Computed values

When D023 Ag₃Mg (I4/mmm, No. 139) is calculated with DFT-r2SCAN, the formation energy is -0.13 eV per atom.

When CoNi3 (R-3m) is calculated with DFT-HSE06 (remark: doubtful: the cell isn't fully relaxed), the net magnetic moment is 1.17 μB per atom. In the lab, CoNi3 (Fm-3m) shows a saturation moment per atom of 0.9 μB (extrapolated to 0 K and infinite field, magnetic induction).